Simulation summary

With DFT-r2SCAN, we obtain for Ca2Au2Ga (space group C2/m, monoclinic) a nearest-neighbour bond length d(Au–Ga) of 2.57 Å and a nearest-neighbour bond length d(Ca–Au) of 3.10 Å.
With r2SCAN+rVV10, we obtain for Rb2PrUS4 (space group P2/m, monoclinic) a nearest-neighbour bond length d(U–S) of 2.84 Å, a nearest-neighbour bond length d(Pr–S) of 2.88 Å and a nearest-neighbour bond length d(Rb–S) of 3.31 Å.
Calculations on RbZnRuBr6 (space group P312) with r2SCAN+rVV10 yield a nearest-neighbour bond length d(Ru–Br) of 2.51 Å, a nearest-neighbour bond length d(Zn–Br) of 2.60 Å and a nearest-neighbour bond length d(Rb–Br) of 3.37 Å.
Calculations on SrNi2RuGa4 (space group R-3m, rhombohedral) with DFT-r2SCAN yield a nearest-neighbour bond length d(Ni–Ga) of 2.46 Å, a nearest-neighbour bond length d(Ru–Ga) of 2.55 Å and a nearest-neighbour bond length d(Sr–Ga) of 3.21 Å.
Calculations on AgRhSe2 (space group P63/mmc) with DFT-r2SCAN yield a nearest-neighbour bond length d(Ag–Se) of 2.49 Å and a nearest-neighbour bond length d(Rh–Se) of 2.49 Å.
Calculations on Hf2IrN2 (space group I4/mmm) with DFT-r2SCAN yield a nearest-neighbour bond length d(Ir–N) of 2.11 Å and a nearest-neighbour bond length d(Hf–N) of 2.22 Å.
With r2SCAN+rVV10, we obtain for YbS2Cl2 (space group P-1, triclinic) a shortest S–S bond length of 1.93 Å and a nearest-neighbour bond length d(Yb–Cl) of 2.74 Å.
Calculations on Sr8Bi4H2O (space group I4/mmm, tetragonal) with r2SCAN+rVV10 yield a nearest-neighbour bond length d(Sr–H) of 2.46 Å, a nearest-neighbour bond length d(Sr–O) of 2.48 Å, a nearest-neighbour bond length d(Bi–H) of 3.34 Å and a nearest-neighbour bond length d(Sr–Bi) of 3.35 Å.
Calculations on Mg2HfRh4Ga (space group P4/mmm) with DFT-r2SCAN yield a nearest-neighbour bond length d(Mg–Rh) of 2.65 Å, a nearest-neighbour bond length d(Rh–Ga) of 2.65 Å and a nearest-neighbour bond length d(Hf–Rh) of 2.72 Å.
With DFT-r2SCAN, we obtain for K2CuPdF6 (space group I4/mmm, tetragonal) a nearest-neighbour bond length d(Cu–F) of 1.92 Å, a nearest-neighbour bond length d(Pd–F) of 2.13 Å and a nearest-neighbour bond length d(K–F) of 2.88 Å.
Calculations on Ti2TaC2 (space group C2/c, monoclinic) with DFT-r2SCAN yield a nearest-neighbour bond length d(Ta–C) of 2.11 Å and a nearest-neighbour bond length d(Ti–C) of 2.11 Å.
Calculations on CaLaZnGe (space group F-43m, cubic) with DFT-r2SCAN yield a nearest-neighbour bond length d(Ca–Zn) of 3.19 Å, a nearest-neighbour bond length d(La–Ge) of 3.19 Å and a nearest-neighbour bond length d(La–Zn) of 3.19 Å.
With DFT-r2SCAN, we obtain for RbBa2AcF8 (space group I-4m2) a nearest-neighbour bond length d(Ac–F) of 2.53 Å, a nearest-neighbour bond length d(Ba–F) of 2.68 Å and a nearest-neighbour bond length d(Rb–F) of 2.81 Å.
With r2SCAN+rVV10, we obtain for FrBiCdCl6 (space group P312, trigonal) a nearest-neighbour bond length d(Cd–Cl) of 2.64 Å, a nearest-neighbour bond length d(Bi–Cl) of 2.72 Å and a nearest-neighbour bond length d(Fr–Cl) of 3.51 Å.
Calculations on Mg4Ga (space group Imma, orthorhombic) with DFT-r2SCAN yield a shortest Mg–Mg bond length of 2.87 Å and a nearest-neighbour bond length d(Mg–Ga) of 2.97 Å.
With r2SCAN+rVV10, we obtain for Ag5NpCl12 (space group P-1, triclinic) a nearest-neighbour bond length d(Ag–Cl) of 2.47 Å and a nearest-neighbour bond length d(Np–Cl) of 2.62 Å.
With DFT-r2SCAN, we obtain for LiGdCu2P2 (space group P-3m1) a nearest-neighbour bond length d(Cu–P) of 2.34 Å, a nearest-neighbour bond length d(Li–Cu) of 2.54 Å and a nearest-neighbour bond length d(Gd–P) of 2.89 Å.
With r2SCAN+U, we obtain for Li2SrUF8 (space group I-4, tetragonal) a nearest-neighbour bond length d(Li–F) of 1.89 Å, a nearest-neighbour bond length d(U–F) of 2.26 Å and a nearest-neighbour bond length d(Sr–F) of 2.46 Å.
With DFT-r2SCAN, we obtain for Y3CuSn2 (space group Pnma) a nearest-neighbour bond length d(Cu–Sn) of 2.66 Å, a nearest-neighbour bond length d(Y–Cu) of 2.90 Å and a nearest-neighbour bond length d(Y–Sn) of 3.12 Å.
With r2SCAN+rVV10, we obtain for C12H16CaK2N12O16 (space group C2/m) a nearest-neighbour bond length d(O–H) of 0.98 Å, a nearest-neighbour bond length d(N–H) of 1.03 Å, a nearest-neighbour bond length d(C–O) of 1.22 Å, a nearest-neighbour bond length d(C–N) of 1.35 Å, a nearest-neighbour bond length d(Ca–O) of 2.36 Å and a nearest-neighbour bond length d(K–O) of 2.81 Å.
Calculations on Mg2PdSi2 (space group P4/mbm, tetragonal) with DFT-r2SCAN yield a shortest Si–Si bond length of 2.39 Å, a nearest-neighbour bond length d(Pd–Si) of 2.45 Å and a nearest-neighbour bond length d(Mg–Si) of 2.71 Å.
Calculations on La4Ru2Au (space group Cc) with DFT-r2SCAN yield a nearest-neighbour bond length d(La–Ru) of 2.49 Å and a nearest-neighbour bond length d(Ru–Au) of 2.95 Å.
Calculations on Rb2CaHg2Se4 (space group C2/m, monoclinic) with r2SCAN+rVV10 yield a nearest-neighbour bond length d(Hg–Se) of 2.58 Å, a nearest-neighbour bond length d(Ca–Se) of 2.96 Å and a nearest-neighbour bond length d(Rb–Se) of 3.53 Å.
Calculations on Ca2PtGe2 (space group C2/m, monoclinic) with DFT-r2SCAN yield a nearest-neighbour bond length d(Pt–Ge) of 2.52 Å, a shortest Ge–Ge bond length of 2.57 Å and a nearest-neighbour bond length d(Ca–Ge) of 3.06 Å.